Computed values

Within HSE06-D3(BJ)//r²SCAN+rVV10, the etch step (*Si)(*SiH)SiI2 → the surface without it + SiI2(g) (SiI2 leaving; once the site has reacted with 1 HI) on Si(110) with a single hydrogen atom chemisorbed on each first-layer silicon atom (1.25 nm² cell) (remark: its k-points omit Γ, so the gap may be too wide) is found to have a computed pre-reaction bandgap of the thin slab with surface states of 2.21 eV, a slab HOMO energy vs. vacuum before the reaction step of -5.83 eV, a lowest unoccupied level of the slab relative to the vacuum level before reaction of -3.62 eV, a computed transition-state bandgap of the thin slab with surface states of 1.24 eV, a computed thin-slab E_gap incl. surface states after reaction and desorption of any volatile product of 2.29 eV and a highest occupied energy level of the slab relative to vacuum after the reaction step and removal of any gaseous product of -5.56 eV.
The band of the wag of CH2 bonded to C and Si (mixed with the rock of CH3 bonded to C; twist of CH2 bonded to C and Si; 2 modes per cell) at the reacting site after the step O-H* + Si(nPr)Cl3 → O-Si(nPr)Cl2* + HCl on hydroxylated alpha-Al2O3 (0001) carrying 15.3 × 10¹⁴ bridging OH/cm² (1.4 nm² cell) was studied in r²SCAN+rVV10 (remark: such values missed their lab check in r2SCAN+rVV10; the product may have lower forms), where its harmonic wave number of the lowest-energy mode in the band equals 1211 cm-1, its harmonic frequency ω of the band's highest-frequency mode equals 1237 cm-1, its ω_harm for an E-field along the surface normal equals 1211 cm-1 and its IR frequency in the harmonic approximation, with the E-field along the surface equals 1219 cm-1.
A Zn atom (with a share of the trapped electrons; neighbours O at 1.89 and 1.99 Å; nearest metal Zn at 2.41 Å; 4.13 Å from the defect) at interstitial H (charge -1; as a hydroxyl; nearest metals Ga at 2.4 Å, Ga at 2.6 Å, Zn at 2.6 Å, Zn at 2.8 Å and Zn at 3.0 Å) in gallium zinc oxide (amorphous, 1 Ga per 2 Zn) was studied in LAK ΔSCF on r²SCAN geometries (remark: not checked against measurements; a learned potential made the glass; metals trap two of the electrons, and in HSE06 such forms are almost never as stable as charge +1; without the cell's charged background, about 0.2 eV higher per unit of positive charge), where its ΔBE(Zn 2p) relative to the Zn mean in the defect-free film equals 0.27 eV.
Sb_Si near the interface of SiO2 with the polar (0001) and (000-1) faces of 4H-SiC (1.3 Å into the 4H-SiC from interface 2, the C face, (000-1), of 4H-SiC against SiO2, at a site bonded to 4 C) was studied in DFT-HSE06 (remark: one site in one model; includes a wider rearrangement of the stack; not converged with the cell's size; this method missed its lab check), where its thermodynamic transition level ε(+1/-1) relative to the 4H-SiC valence band maximum equals 2.29 eV, its depth of the +1/-1 charge transition level below the conduction band edge of 4H-SiC equals 0.85 eV, its trap energy ET − EV for the +1/-1 transition, with respect to the a-SiO2 valence band equals 4.66 eV and its CTL (+1/-1) depth below the a-SiO2 CBM equals 2.82 eV.
A nearest-neighbor Al_{Zr}–Hf_{Zr} pair in monoclinic zirconium oxide (P2_1/c, monoclinic) (charge 0, spin 1/2, about C1 symmetry, nucleus: Hf with 7 O at 2.04 to 2.27 Å, part of the defect, 5.68 Å from the atom with the most spin) was studied in PBEsol on HSE06 geometries (remark: a lower, rearranged state exists), where its Voronoi spin population of the atom equals 0.000 electrons.
the third intermediate in the aqueous cleavage of the B-N bond of B(NH2)2-NHB(NH2)2 (a cluster model of boron nitride) by water (3 further explicit waters, in pure water, associative path; at this point: adduct) was studied in ωB97M-V/SMD//B3LYP-D4, where its WBI(B–N_leaving) equals 0.58, its q_IAO(central B) equals 0.77 e, its partial charge on the leaving nitrogen from intrinsic atomic orbital analysis equals -0.70 e and its new-bond B–O Wiberg index equals 0.80.
A Cl atom (in Cl4Si2; bonded to Si) of reacted Si2Cl6 (split into Cl4Si2 (on N and Si) and 2 × Cl (on Si)) on bare β-Si3N4(0001) (coverage 0.67 per nm²) was studied in HSE06 ΔSCF on r²SCAN+rVV10 geometries (remark: its lab check passed, but had no case like this; the surface is metastable, as it has a lower form; other products may be lower), where its Cl 2p3/2 BE (vs. E_vac of the adsorbate-free surface, one-point calibration to experiment) equals 205.64 eV.
Within PBEsol ΔSCF on HSE06 geometries, an Al atom (bonded to 4 O at 1.74 to 1.89 Å; 2.6 Å from the defect's centre; 2.2 Å into the amorphous Al2O3 from the interface) at interstitial O (charge 0; 1.4 Å into the amorphous Al2O3 from the interface) in a stack of amorphous InGaZn4O7 with an amorphous Al2O3 overlayer (remark: atoms' shifts narrowly missed their lab check; one small model of the interface; includes a wider rearrangement of the stack; atoms move off their sites; the frozen core made Al's shifts 12% off in test molecules) is found to have a core-level shift (CLS) of Al 2p from its mean binding energy inside the pristine (defect-free) amorphous Al2O3 of 0.80 eV, an initial-state contribution to the Al 2p core-level shift relative to the mean line position inside defect-free amorphous Al2O3 of 0.89 eV and a core-hole relaxation contribution to the Al 2p chemical shift vs. the defect-free a-Al2O3 interior average of -0.09 eV.